Calculated properties

We ran HSE06 on r2SCAN geometries on an O atom (of a hydroxyl; neighbours In at 2.19 Å (which has 6 O), In at 2.27 Å (5 O); H at 0.981 Å; 0.98 Å from the defect) at interstitial H (charge -1; as a hydroxyl; nearest metals Ga at 2.4 Å, In at 2.5 Å, In at 2.7 Å, In at 2.9 Å and In at 3.1 Å) in a-InGaZnO₄ (remark: such values missed their lab check; a learned potential made the glass; metals trap two of the electrons, and in HSE06 such forms are almost never as stable as charge +1; includes a lasting rearrangement of the glass) and found that its ¹⁷O QCC (C_Q) is -5.43 MHz and its asymmetry parameter η of the electric field gradient tensor is 0.51.
We ran ωB97M-V/SMD//B3LYP-D4 on the aqueous cleavage of the Zn-O bond of Zn(OH)(H2O)2-OZn(OH)(H2O)2 (a cluster model of an oxide of In, Ga, Zn or Sn, such as IGZO or ITO) by two HF (3 extra explicit H2O, [preassociated etchant] = 1 M, via initial coordination of the entering group to the metal) (remark: this method missed its lab check; the metal has fewer neighbors than in many solids, so may react far more easily than its film; the metal may hold too few waters; ωB97M-V's barriers on metals are below measured ones; forms with a further bridge, which can be much lower, were left out) and found that its gas-phase electronic contribution to the activation free energy at 25 °C is 19.3 kJ/mol, its implicit solvation term in ΔG‡ (25 °C) is 6.3 kJ/mol, its zero-point energy contribution to the Gibbs free energy of activation at 25 °C is 1.8 kJ/mol, its thermal enthalpy contribution to ΔG‡ at 25 °C is -4.5 kJ/mol and its entropy correction (-TΔS) to the Gibbs activation energy at 25 °C is 9.8 kJ/mol.
We ran PBEsol on the band of the antisymmetric N-H stretch of NH2 bonded to Si (the lower in wavenumber of 2 such; one mode per cell) at the reacting site after the step N-H* + MoO2Cl2 → N-MoO2Cl* + HCl on (2×1)-reconstructed Si(100) surface with each dimer capped by one NH₂ and one H and all NH₂ on the same side of the row (lateral cell size 1.2 nm²) (remark: the product may have lower forms) and found that its mean bond length ⟨r⟩ of the stretching bonds is 1.026 angstrom.
When Al-doped, O-deficient tetragonal Hf₀.₅Zr₀.₅O₂ (P42/nmc) with Al on 6.25% of cation sites and compensating vacancies on 1.56% of O sites (Hf₁₅Zr₁₅Al₂O₆₃ SQS supercell, one configuration, matched to the polar phase's (111) plane at +2% biaxial strain, own lowest-energy orientation) is calculated with LDA (remark: not checked against measurements; the tetragonal cell is distorted, and is tetragonal only on average), the ε∞ (mean) is 5.19.
When an O atom (neighbours In at 1.97 Å (which has 5 O), In at 2.08 Å (6 O), In at 2.12 Å (6 O); 3.8 Å from the defect) at an O vacancy (charge +2; the missing O was bonded to 3 In and 1 Zn; nearest metals In at 2.1 Å, Zn at 2.5 Å, In at 2.6 Å, In at 2.6 Å and In at 3.5 Å) in amorphous In-Zn mixed oxide with a molar In-to-Zn ratio of 1:1 is calculated with HSE06 ΔSCF on r2SCAN geometries (remark: not checked against measurements; a learned potential made the glass; includes a lasting rearrangement of the glass; without the cell's charged background, about 0.2 eV higher per unit of positive charge), the ΔBE(O 1s) relative to the O mean in the defect-free film is -0.26 eV.
We ran HSE06-D3(BJ)//r2SCAN+rVV10 on the etch step (*O)2SiF2 + F(g) → (*O)SiF3 + *O• (F• breaking the Si-O back bond, from the Si side; once the site has reacted with 1 HF) on alpha-cristobalite SiO₂ (101) surface bearing 4.9 F per square nanometre (lateral cell area of 1.63 nm²) (remark: not checked against measurements) and found that its pre-reaction adsorption energy, negative for a bound state is -0.03 eV, its reaction energy from the separated reactants to the product is -0.59 eV and its ΔE_rxn (separated reactants → product, most favourable site found) is -0.86 eV.
We ran PBEsol ΔSCF on r2SCAN+rVV10 geometries on a surface Ru atom (bonded to 6 Al and 4 Ru, and to Cl of the adsorbate; 0.1 Å above the adsorbate-free surface's top heavy atom; one of 2 alike) beside reacted AlMe2Cl (split into C2H6Al (on Ru) and Cl (on Al and Ru)) on bare RuAl (110) substrate (at a coverage of 1.00/nm²) (remark: its lab check passed, but had no case like this; its calibration, in a metal, may not carry over; other products may be lower) and found that its binding energy of the Ru 3d5/2 photoemission line (zero at the Fermi level, calibrated using one measured line) is 278.65 eV.
When SiHF(a) → SiF(a) + H(a) on the Si-terminated (111) face of NiSi₂ is calculated with optB88-vdW//rev-vdW-DF2 (remark: not checked against measurements), the reaction energy with each species adsorbed separately is 0.10 eV.
We ran PBEsol on rescaled r2SCAN geometries on an unsupported nanowire of diameter 0.98 nm with its axis along [100], made of rhodium metal (No. 225) (periodic cell containing 21 atoms) (remark: functionals differ widely on its moments) and found that its DOS at EF is 1.52 states/(eV atom).
We ran transition-state theory on optB88-vdW//r2SCAN+rVV10 on the reaction CHO2* + H2 → HCOOH + H* at a full inhibitor layer of HCOOH (bound by HCOOH → CHO2* + ½ H2; 6.7 per nm²) on clean (111) facet of Cu (lateral cell area 1.48 nm², under 10 Pa of gas) (remark: r2SCAN+rVV10 missed its lab check on layers' densities and losses) and found that its log10 of net reaction events per site per second at 150 °C, disregarding competing reactions is -3.0, its log10 of net reaction events per site per second at 250 °C, disregarding competing reactions is -1.8, its log10 of net reaction events per site per second at 350 °C, disregarding competing reactions is -1.0 and its log10 of net reaction events per site per second at 450 °C, disregarding competing reactions is -0.5.
We ran r²SCAN on interstitial N in beta-Ga2O3 (C2/m) (net spin 2 μB at charge +1 and 1 μB at charge 0, in a metastable form at charge +1) (remark: from an extrapolated curve; such barriers missed their lab check, and real ones can be far lower) and found that its Eb,n (classical, CC diagram, q = +1 before capture) is 0.02 eV.
We ran r²SCAN on polar orthorhombic (Pca21) HfO2 with Ce on 12.5% of the cation sites, with the dopants clustered on neighbouring sites (stress-free, Hf28Ce4O64 cell, uniform polarization reversal with oxygen crossing the cation planes, through Pbcm) (remark: not checked against measurements) and found that its switching barrier Eb is 176.3 meV per formula unit, its energy difference between the reversed and initial states at fixed dopant positions is 0.0 meV per formula unit and its ferroelectric polarization Ps along c, half of the total reversal 2P_s is 72.8 μC/cm2.
When Ru(C6H6)(chd) adsorbed on Ru(0001) precovered with 1.3 C6H6 per nm² (1.59 nm² cell, chd: 1,3-cyclohexadiene) is calculated with r2SCAN+rVV10//rev-vdW-DF2 (remark: the same calculation in rev-vdW-DF2 missed its lab check on clean surfaces), the adsorption energy E_ads (negative = bound) is -1.55 eV and the ΔE_ads relative to the clean surface (positive = weaker adsorption) is 0.60 eV.
When CH₂C(C)CH on CsCl-structured RuSi(110), mixed Ru/Si termination is calculated with rev-vdW-DF2 (remark: this method missed its lab check), the formation energy relative to CH₄(g) and H₂(g) is 5.60 eV.
When the surface step Rh(CH₂CHCH₂)(CO)₂* + H* → Rh(CO)₂* + CH₃CHCH₂* on the Al/Rh-terminated (110) face of RhAl is calculated with optB88-vdW//rev-vdW-DF2 (remark: the same calculation in rev-vdW-DF2 missed its lab check; the saddle is only one stage's, and another may be higher; DFT didn't follow the whole path), the barrier height from the separately adsorbed reactants is 0.78 eV.
We ran HSE06 on r2SCAN geometries on a Zn atom (bonded to 5 O at 1.95 to 2.28 Å) in amorphous indium gallium zinc oxide with an atomic ratio of In:Ga:Zn = 2:3:1 (sample 1, generated by quenching, no defect introduced) (remark: such values missed their lab check; a learned potential made the glass; the sign means little, as η is near 1) and found that its C_Q (e²qQ/h) of ⁶⁷Zn is 17.8 MHz.